DFT results

Formula & Symmetry & Theory & Bulk modulus [GPa] \\
\hline
Sr8Ca & I4/mmm & GGA-PBEsol & 13 \\
BaSrMgS2I2 & I4mm & N12 & 32 \\
Be3HgS4 & P-43m & MACE-MPA-0 (machine-learned potential) & 73 \\
Ni3PdAu2Zn2 & Fmmm & GGA-PBEsol & 182 \\